{"formula": "neutral hydrolysis of the Si–O bond in the Ti silicate model cluster SiF3-OTi(OH)3 in water", "case": "microsolvated by 3 additional waters, in pure water, associative channel", "xc": "PBE0-D3(BJ)/SMD//B3LYP-D4", "remark": "this method missed its lab check; the vibrations don't confirm a saddle; the metal has fewer neighbors than in many solids, so may react far more easily than its film; the metal may hold too few waters; forms with a further bridge, which can be much lower, were left out", "Gibbs energy of activation at 25 °C taken as the largest increase from the reactants or any preceding minimum [kJ/mol]": 50.7, "log10 of the Eyring rate constant per bond (s⁻¹) in pure water at 25 °C": 3.9}